r2SCAN meta-GGA gives YScGaN₃ (yttrium scandium gallium nitride) [No. 156] (remark: without LO-TO splitting) a highest phonon wavenumber at q = 0 (without LO–TO splitting) of 642 1/cm. r2SCAN meta-GGA predicts that elpasolite Cs₂LiLaCl₆ (sheared by +2.25% between the [001] and [110] axes) has an εs of 10. GGA-PBEsol gives the Ru-Rh-Pt compound Ru₇Rh₂Pt₅ [No. 156] ((101̄0) in-plane biaxial strain of +0.8%) a lattice parameter c of 30.98 angstrom, a volumetric mass density of 15.85 g/cm^3, a mean NN distance of 2.631 angstrom, a shortest Pt–neighbor distance in the first coordination shell of 2.706 angstrom, a distance from Pt to its farthest first-shell neighbor of 2.887 angstrom and a lattice strain perpendicular to the (101̄0) planes of -0.621 %. PET-OMat-S (machine-learned potential) predicts that the Fe-Co compound Fe₇Co [No. 229] ((001) in-plane biaxial strain of -1.2%) has a strain-induced change in total energy of 2.419 meV/atom and a mean in-plane stress σ∥ (positive = tensile) of -2.852 GPa.